DFT results

RPBE on r2SCAN geometries predicts that In on Ti's site in amorphous Ti42Si8N50 (mean over sites) (remark: not checked against measurements; a learned potential made the glass; some hops differ from the host atom's; other atoms move most in some hops; sites were chosen for an easy hop of the host's atom) has a ΔEa vs Ti self-diffusion, vacancy hop (barrier difference − binding) of -0.90 eV.
PBEsol on r2SCAN geometries predicts that substitutional Li on the Ti site in amorphous Ru₅₀Ti₅₀ (mean over sites) (remark: the same calculation in r2SCAN missed its lab check; a learned potential made the glass; only 1 site gave a value; sites were chosen for an easy hop of the host's atom) has a ΔEa vs Ti self-diffusion, vacancy hop (barrier difference − binding) of -0.28 eV.